First-principles data

Within rev-vdW-DF2, the band of the N-H stretch of hydrogen-bonded NH2 bonded to Hf and Si (the higher in wavenumber of 2 such; one mode per cell) at the reacting site before the step N-H* + N-Hf(NH2)3* → (N)2Hf(NH2)2* + NH3 (earlier: HfCl4 binds at N-H and loses Cl as HCl, then NH3 replaces the grafted group's Cl with NH2, releasing HCl (three times)) on NH2/NH-terminated β-Si3N4(0001) (6.0 NH2 nm⁻², 6.0 NH nm⁻²) (1.5 nm² per periodic cell) (remark: not checked against measurements) is found to have an IR intensity per cell from the dynamic dipole normal to the surface of 27 km/mol.

Within DFT-PBEsol, the band of the Si-O stretch of OH bonded to Si (one mode per cell) at the reacting site before the step O-H* + SiMe3(NMe2) → O-SiMe3* + HNMe2 on α-quartz SiO2(10-10) with 7.6 vicinal silanols per nm² (1.3 nm² cell) (remark: not checked against measurements; less sure, as it couples to atoms that were held; rough, from few k-points) is found to have a total in-plane IR intensity per cell (both components added) of 250 km/mol.